{"compound": "low-density amorphous InGaZnO4 (4.75 g/cm³)", "system": "O atom (neighbours Zn at 1.99 Å (which has 4 O), In at 2.03 Å (5 O), In at 2.08 Å (5 O)), non-defective cell, melt-quench realization 7, spectrum broadened by 1 eV, photon energies calibrated using the experimental ZnO peak", "method": "r2SCAN with half a core hole", "remark": "not checked against measurements; a learned potential made the glass", "peak cross-section of the O K-edge absorption (1st of 3 peaks) [Mb]": 0.91, "peak cross-section of the O K-edge absorption (2nd of 3 peaks) [Mb]": 0.99, "peak cross-section of the O K-edge absorption (3rd of 3 peaks) [Mb]": 0.43}